Calculated properties

According to ωB97X-D3(BJ), gaseous Ru(CO)3(PF3)⁺ (doublet, cation of: tricarbonyl(trifluorophosphine)ruthenium) has a Hirshfeld spin population on the trifluorophosphine ligand of 0.01.